aqueous reaction Sn(OH)3-OSi(OH)3 + HF (Sn–O cleavage, Sn silicate cluster model), 3 further explicit waters, etchant at 1 mol/L, an alternative to the lowest path found, a path on which the metal first binds the new group by ωB97M-V/C-PCM//B3LYP-D4 (remark: this method missed its lab check; the metal has fewer neighbors than in many solids, so may react far more easily than its film; the metal may hold too few waters; ωB97M-V's barriers on metals are below measured ones; forms with a further bridge, which can be much lower, were left out) → Gibbs free energy barrier at 25 °C (largest rise from the reactants or any preceding minimum) 51.6 kJ mol⁻¹
the aqueous cleavage of the Si-N bond of Si(NH2)3-N(SiH3)2 (a cluster model of silicon nitride) by HF2⁻ with NH4⁺, 3 further explicit waters, etchant at 1 mol/L, its parts already together, associative path by LC-ωPBE-D3(BJ)/SMD//B3LYP-D4 (remark: this method missed its lab check; probably overstates the barrier, as another protonated group would leave first; a lower path may exist; ωB97M-V's Si-N barriers are far below those from measured etch rates) → Δ‡G at 25 °C (greatest increase from the reactants or any preceding local minimum, counting those off the path) 113.2 kJ mol⁻¹, lg(k/s⁻¹) per bond from Eyring theory at 25 °C and c(preassociated etchant) = 1 mol/L -7.0